First-principles data

Crystal, Case, Functional, Remark, Quadrupole coupling C_Q of ¹¹⁵In [MHz]
"a-InGaZnO4 (low density, 5.24 g/cc)", "In atom (bonded to 5 O; 2.65 Å from the defect) at interstitial H (charge -1; as a hydroxyl; nearest metals Zn at 2.5 Å, In at 2.7 Å, Zn at 2.7 Å, Ga at 3.0 Å and Zn at 3.2 Å)", HSE06 on r2SCAN geometries, "such values missed their lab check, which had only other elements; a learned potential made the glass; metals trap two of the electrons, and in HSE06 such forms are almost never as stable as charge +1; includes a lasting rearrangement of the glass; the sign means little, as η is near 1", -146